Compound	Symmetry	Method	Energy relative to the R-3m structure [meV/atom]
CaMgSe2	R3m	RPA@r2SCAN	87.40